First-principles data

formula, symmetry, system, functional, remark, principal ¹¹⁹Sn hyperfine value (smallest in size) [MHz], principal ¹¹⁹Sn hyperfine value (middle in size) [MHz], principal ¹¹⁹Sn hyperfine value (largest in size) [MHz]
rutile SnO2, "P4_2/mnm, tetragonal", "substitutional zinc impurity at the tin site, charge 0, spin 1, about C2v symmetry, nucleus: Sn with 6 O at 2.05 to 2.08 Å, 4.8 Å from the atom with the most spin, mean of 4 alike", HSE06 hybrid DFT, "a lower, rearranged state exists; the isotropic part lacks core polarization", 5.40, 6.61, 6.68